LDA run on CuGaS2 (P3m1, trigonal), -1% isotropic strain within the (10-10) plane (remark: doubtful: the average over energy may be far from the value at the Fermi level itself, and can even change the other way) finished: D(E) averaged from about 0.2 eV below to about 0.2 eV above EF = 0.150 states/eV per atom
PBE run on ZrMoN2 (P4/mmm, tetragonal) finished: D(E) averaged from about 0.2 eV below to about 0.2 eV above EF = 0.662 states/eV per atom, average Fermi velocity = 5.038 10⁵ m/s